Calculated properties

Formula, Space group, Theory, Real part of the refractive index, Δn
Na3NbO4, P1, "r2SCAN, of the electrons alone, at long wavelengths", 1.738, 0.081